one platinum atom on an unsupported 1T-phase PtS2 monolayer with one sulfur vacancy on the upper side by r2SCAN+rVV10 (remark: not checked against measurements) => barrier to pass through the sheet from where it lands (from above) 3.85 eV, barrier to pass through the sheet from where it lands (from below) 1.89 eV
gas-phase ion-pair formation e⁻ + Mo(iPr)F5 → Mo(iPr)F4⁺ (as loosely held pieces) + F⁻ + e⁻ by PBE0-D3(BJ)//ωB97X-D3(BJ) (remark: not checked against measurements; a ground state's spin is unsure; DFT may falsely share the charge between the ion's pieces) => thermochemical threshold energy at 0 K 8.68 eV